crystal & space group & case & functional & remark & surface energy [J/m^2] \\
\hline
Ca3HgO4 & Pmmn & (011) surface & r²SCAN & perhaps lowered by a distortion & 0.51 \\